First-principles data

β-Si$_3$N$_4$, Sb incorporated on the Si sublattice (SbSi), charge 0, spin 1/2, about Cs symmetry, nucleus: Sb with 4 N at 1.99 to 2.03 Å, part of the defect and with the most spin by PBEsol on HSE06 geometries (remark: this charge is never the stable one) => C$_Q$(¹²¹Sb) -93.0 MHz, integrated spin magnetization in the atom's Voronoi volume 0.303 electrons
wurtzite GaN in P63mc, Sb on Ga's site, charge +1, spin 1/2, about C3v symmetry, nucleus: Sb with 4 N at 2.07 to 2.12 Å, part of the defect, 2.12 Å from the atom with the most spin by PBEsol on HSE06 geometries => C$_Q$(¹²¹Sb) -13.3 MHz, integrated spin magnetization in the atom's Voronoi volume 0.184 electrons
diamond cubic Si in Fd-3m, Sb on Si's site next to Zn on Si's site, charge 0, spin 1/2, about Cs symmetry, nucleus: Sb with 3 Si at 2.54 Å and 1 Zn at 2.57 Å, part of the defect, 3.91 Å from the atom with the most spin by PBEsol on HSE06 geometries (remark: probably depends on the cell's size) => C$_Q$(¹²¹Sb) 264 MHz, integrated spin magnetization in the atom's Voronoi volume 0.007 electrons